DFT results

Within DFT (PBE), Fe3Ni2 [P4/mmm, No. 123] ((100) plane strained biaxially by -0.75%) is found to have a V/N of 11.3 A^3/atom.
AgCuPdSb [F-43m, No. 216] was studied in DFT (PBEsol), where its V/N equals 16.4 A^3/atom.
Within PET-OMat-S (machine-learned potential), FeCo3Pt2 [P3m1, No. 156] is found to have a V/N of 12.8 A^3/atom.
Cd4Te3S [Cm] was studied in PET-OMat-S+D3(BJ) (machine-learned potential), where its V/N equals 32.1 A^3/atom.